With r2SCAN+rVV10//rev-vdW-DF2, we obtain for the surface reaction WO(OH)Cl$_{2}$_ads → WOCl$_{2}$_ads + OH_ads over W(110) (remark: the same calculation in rev-vdW-DF2 missed its lab check; further bonds break past the saddle) an activation energy from the adsorbed reactant of 0.70 eV. Calculations on the reaction cyclo[CH2CH2CH2CH2CH2CH2CH2CH]* → cyclo[CH2CH2CH2CH2CH2CH2CHCH]* + H* on Rh(211) with r2SCAN+rVV10//rev-vdW-DF2 (remark: the same calculation in rev-vdW-DF2 missed its lab check; the slab's lower magnetic state isn't used; the top lies below the separated reactants or products) yield an activation energy from the adsorbed reactant of -0.01 eV. Calculations on the elementary step Mo(N(CH$_{3}$)$_{2}$)2* → Mo(N(CH$_{3}$)$_{2}$)* + N(CH$_{3}$)$_{2}$* on molybdenum (111) with r2SCAN+rVV10//rev-vdW-DF2 (remark: the same calculation in rev-vdW-DF2 missed its lab check) yield an activation energy from the adsorbed reactant of 0.53 eV. Calculations on the reaction Ti(CH3)Cl3* → TiCl3* + CH3* on Al-terminated γ-TiAl(110) with optB88-vdW//rev-vdW-DF2 (remark: the same calculation in rev-vdW-DF2 missed its lab check) yield an activation energy from the adsorbed reactant of 0.71 eV and an energy of the activated complex relative to the reactant in the gas phase of -1.67 eV. Calculations on the reaction Ti(N(CH3)2)2* → Ti(N(CH3)2)* + N(CH3)2* on Si/Ti-terminated Ti5Si3(0001) with r2SCAN+rVV10//rev-vdW-DF2 (remark: the same calculation in rev-vdW-DF2 missed its lab check; run without spin, with rev-vdW-DF2's change with spin added; the program warned about an electronic state) yield an activation energy from the adsorbed reactant of 0.70 eV. Calculations on SiCl₂CH₃(ads) → SiClCH₃(ads) + Cl(ads) on Si-terminated TaSi₂(10-12) with rev-vdW-DF2 (remark: this method missed its lab check) yield an activation energy from the adsorbed reactant of 0.16 eV. With RPBE//rev-vdW-DF2, we obtain for the reaction Mo((CH3)3CN)(N(CH3)2)* → Mo((CH3)3CN)* + N(CH3)2* on Mo/N-terminated β-Mo2N(001) (remark: the program warned about an electronic state) an activation energy from the adsorbed reactant of 1.39 eV. With r2SCAN+rVV10//rev-vdW-DF2, we obtain for the reaction chain-C6* → 2 CCC* on Ni-terminated δ-Ni2Si(100) (axes b < a < c) (chain-C6: a chain of bare carbon atoms) (remark: the same calculation in rev-vdW-DF2 missed its lab check; the surface itself rearranges; a much lower path may exist) an activation energy from the adsorbed reactant of 1.87 eV. Calculations on the reaction SiCl2F* → SiClF* + Cl* on Ni/Si-terminated NiSi(111) with optB88-vdW//rev-vdW-DF2 (remark: the same calculation in rev-vdW-DF2 missed its lab check) yield an activation energy from the adsorbed reactant of 0.27 eV. Calculations on the elementary step cyclo[CH(O)CHCHCHCHCH]* → cyclo[CCHCH(O)CHCHCH]* + H* on the Ir(211) surface with optB88-vdW//rev-vdW-DF2 (remark: the same calculation in rev-vdW-DF2 missed its lab check) yield an activation energy from the adsorbed reactant of 0.87 eV. With RPBE//rev-vdW-DF2, we obtain for the elementary step cyclo[C(CH$_{2}$CH$_{3}$)CH$_{2}$CH$_{2}$CH$_{2}$CHCH]* → cyclo[C(CH$_{2}$CH$_{3}$)CH$_{2}$CH$_{2}$CHCHCH]* + H* on the Ru(10$\bar{1}$5) surface an activation energy from the adsorbed reactant of 0.29 eV. With r2SCAN+rVV10//rev-vdW-DF2, we obtain for bond cleavage in adsorbed SiH$_{3}$F yielding SiH$_{2}$F* + H* on the Mo/Si termination of tetragonal MoSi$_{2}$(110) (remark: the same calculation in rev-vdW-DF2 missed its lab check; it probably has a faster way to split; the top lies below the separated reactants or products) an activation energy from the adsorbed reactant of 0.04 eV and an energy of the activated complex relative to the reactant in the gas phase of -1.45 eV. With r2SCAN+rVV10//rev-vdW-DF2, we obtain for the reaction Al(EtCp)Cl* → AlCl* + (EtCp)* on Al/Co-terminated CoAl(110) (remark: the same calculation in rev-vdW-DF2 missed its lab check; the slab's lower magnetic state isn't used) an activation energy from the adsorbed reactant of 0.70 eV. Calculations on SiClI* → SiCl* + I* on Co/Si-terminated CoSi(100) with RPBE//rev-vdW-DF2 yield an activation energy from the adsorbed reactant of 0.22 eV. With rev-vdW-DF2, we obtain for SiIN(C(CH$_{3}$)(NCH$_{3}$))(CH$_{3}$)_ad → SiN(C(CH$_{3}$)(NCH$_{3}$))(CH$_{3}$)_ad + I_ad on CoSi$_{2}$(111) (Si termination) (remark: this method missed its lab check) an activation energy from the adsorbed reactant of 0.70 eV. Calculations on the reaction HF* → F* + H* on Si/Ti-terminated C54-TiSi2(131) (axes a < b < c) with rev-vdW-DF2 (remark: this method missed its lab check) yield an activation energy from the adsorbed reactant of 0.00 eV and an energy of the activated complex relative to the reactant in the gas phase of -0.80 eV.